DFT results

Formula & Symmetry & Case & Functional & RPA-corrected vacancy formation energy of the most electronegative element [eV] \\
\hline
RaSbO2Cl & Cmcm & neutral O vacancy & r2SCAN+rVV10 with the RPA's correction & 4.34 \\